Sr2SiO4 (space group P21/m) by LDA (remark: doubtful: it includes the strain energy of another functional's geometry) => ΔEf -3.3 eV atom⁻¹; vs measured: Sr2SiO4 (orthorhombic, Pnma): formation enthalpy -2305 kJ/mol (298 K)
Co5Pd (space group P4/mmm) by PBEsol => ΔEf 0.1 eV atom⁻¹
ordered Mg0.25Cd0.25Zn0.25Hg0.25S (space group I-4) by HSE06 => ΔEf -0.9 eV atom⁻¹
Rb2MgZn2Se4 (space group C2/m) by r2SCAN => ΔEf -1.2 eV atom⁻¹
CoNi3 (space group R-3m) by r2SCAN => ΔEf 0.0 eV atom⁻¹
Mg2NiS2O2 (space group Cmmm) by BEEF-vdW => ΔEf -1.3 eV atom⁻¹
MgGa2Se3Te (space group C2) by HSE06 => ΔEf -0.8 eV atom⁻¹
SrSn2Se3 (space group Pmc21) by r²SCAN+SOC (remark: doubtful: it includes the strain energy of another functional's geometry) => ΔEf -1.0 eV atom⁻¹
RhCu2In (space group I-4m2) by GAM (remark: doubtful: it includes the strain energy of another functional's geometry) => ΔEf -0.2 eV atom⁻¹
Co2Pt2Ni5 (space group C2/m) by HSE06 (remark: doubtful: it relaxed to a cell whose proportions differ from the given one's by over 8%) => ΔEf -0.3 eV atom⁻¹
orthorhombic CaTiO3 (space group Pnma) by MACE-MPA-0+D3(BJ) (machine-learned potential) => ΔEf -3.4 eV atom⁻¹; vs measured: formation enthalpy -1660.6 kJ/mol (298 K)
Sc3VO6 (space group R3) by r2SCAN => ΔEf -3.5 eV atom⁻¹
MgCu2SiSSe3 (space group Cm) by r2SCAN => ΔEf -0.7 eV atom⁻¹
ordered Ba0.5Ca0.5IrO4 (space group C2) by optPBE-vdW => ΔEf -1.6 eV atom⁻¹
In4SeS3, sheet by PET-OMAD-S (machine-learned potential) => ΔEf -0.5 eV atom⁻¹
ZnCoTe2O6 (space group P21/c) by r2SCAN => ΔEf -1.2 eV atom⁻¹